Simulation summary

formula  symmetry  system  theory  magnetization M [Bohr magnetons per atom]
Na2SrCoO4  I-4  (100) surface, 8.5 Å film  DFT-HSE06  0.38
Fe2RhAu  -  (100) film, about 8 Å thick ({110} on the underlying tetragonal axes), with Ni for the outermost Au  DFT-PBEsol  1.76